{"formula": "excess Cu atom in non-crystalline Nb₂O₅", "case": "Fermi level at mid-gap", "xc": "r²SCAN+rVV10 on r²SCAN geometries", "remark": "not checked against measurements; a learned potential made the glass", "most stable charge state [e]": 2}
{"formula": "polar Pca2₁ Hf₀.₅Zr₀.₅O₂ containing Ba on 6.25% of cation sites together with compensating O-site vacancies on 3.12% of O sites", "case": "stress-free, one quasi-random Hf15Zr15Ba2O62 cell, uniform polarization reversal with oxygen crossing the cation planes, through Pbcm", "xc": "LDA", "remark": "not checked against measurements", "polarization reversal barrier [meV per formula unit]": 124.9, "total energy change on polarization reversal with the dopant configuration frozen [meV per formula unit]": -0.3, "½ΔP on switching, c-axis component [μC/cm2]": 60.0}
{"formula": "amorphous indium zinc oxide (1:3 In:Zn) with one O replaced by N", "case": "Fermi level at the conduction band minimum, against ½N2 and ½O2", "xc": "HISS", "remark": "a learned potential made the glass; not checked against measurements, and a related check on crystals missed", "σ of the defect formation energy E^f over all sampled sites for q = +1 [eV]": 0.52, "σ of the defect formation energy E^f over all sampled sites for q = -1 [eV]": 0.27}
{"formula": "HCOOH adsorbed on bare Cu2O(111)", "case": "coverage 0.81 per nm², intact", "xc": "RPBE-D3//r²SCAN+rVV10", "remark": "partly dissociated, with a bond stretched by over 18%", "adsorbate binding energy Eb (more negative = stronger binding) [eV]": -1.33}
{"formula": "scission of surface-bound CH₂N(CH₂)NH₂ into surface-bound CH₂NCH₂ and NH₂ on Ir(111)", "xc": "optB88-vdW//rev-vdW-DF2", "remark": "the same calculation in rev-vdW-DF2 missed its lab check", "intrinsic activation energy of the surface step, from the adsorbed reactant [eV]": 1.11}
{"formula": "gas-phase reaction HF + cyclo[CH2SiH2CH2SiH2] → CH3SiH2CH2SiH2F", "case": "second reactant: a molecular model of a carbosilane ring of two Si; surface modeled: a low-k organosilicate", "xc": "CCSD(T)//ωB97X-D3(BJ)", "remark": "not checked against measurements", "ΔrH(298 K) [kJ/mol]": -215.5}
{"formula": "gas-phase reaction Al(OiPr)3 → AlH(OiPr)2 + Me2CO", "xc": "CCSD(T)//PBE0-D3(BJ)", "remark": "not checked against measurements", "ΔH_rxn at 298 K [kJ/mol]": 179.7}
{"formula": "m-HfO₂", "case": "interstitial Fe atom (Feᵢ), charge 0, spin 1, about C1 symmetry, nucleus: Hf with 7 O at 2.10 to 2.24 Å and 1 Fe at 2.73 Å, 2.73 Å from the atom with the most spin", "xc": "HSE06", "spin-up minus spin-down electron count in the atom's Voronoi cell [electrons]": -0.150, "atomic s spin population ρs (PAW sphere) [electrons]": -0.001, "net p-electron spin within the atom's projector augmented-wave sphere [electrons]": -0.003, "d-projected spin magnetization within the atom's PAW sphere [electrons]": -0.131}